First-principles data

crystal & functional & result \\
\hline
PdGe (011) covered by Al (111) & r²SCAN+rVV10 & ideal work of separation (W_sep) 1.80 J/m²; minimum distance across the interface d_min 2.45 Å; work function of Al minus that of PdGe -0.564 eV \\
CaF2 (111) deposited on ThO2 (111) & r²SCAN+rVV10 with HSE06 band edges & valence band discontinuity ΔE_v (positive if higher in CaF2) -2.58 eV; conduction band discontinuity ΔE_c (positive if higher in CaF2) 0.879 eV \\